Simulation summary

PBEsol on HSE06 geometries run on α-GaN, Mn–N defect pair (Mn_Ga–N_i), charge +1, spin 2, about Cs symmetry, nucleus: Ga with 4 N at 1.94 to 1.96 Å, 3.17 Å from the atom with the most spin, mean of 2 alike (remark: a state with opposed spins is lower; not HSE06's ground state; the isotropic part lacks core polarization) finished: isotropic hyperfine parameter a(⁶⁹Ga) = 17.6 MHz, b(⁶⁹Ga) (axial hf term, A∥ = a + 2b) = 1.37 MHz